DFT results

crystal & space group & functional & remark & E$_{mix}$ (ref. SnSi$_{3}$ and CSi$_{3}$, both Cm) [meV atom⁻¹] \\
\hline
C1 Si6 Sn1 & Cm, monoclinic & GGA-PBEsol & doubtful: the cell and its end members may not have kept one structure & 157.2 \\